Formula; Symmetry; Theory; Density of states N(E) averaged over approximately EF ± 0.2 eV [states/eV per atom]; Hill-averaged shear modulus GH [GPa]; Young's modulus (Voigt–Reuss–Hill average) [GPa]; ν (Hill average); Aggregate compressional wave velocity VP [km s⁻¹]; Shear sound speed (polycrystalline) [km s⁻¹]
Zr3B4; Immm; DFT (PBEsol); 0.470; 172.9; 404.1; 0.168; 8.262; 5.218